Calculations on Cu2Ga2Se3S in C2, monoclinic (at 4 GPa) with r2SCAN meta-GGA yield a volume of 20.0 Å3/atom.